Calculated properties

Calculations on the (11-20) facet of AuBaGe (space group P-6m2) (6.7 Å film) with r2SCAN+SOC yield a density of states N(E) averaged over approximately EF ± 0.2 eV of 0.773 states/eV per atom.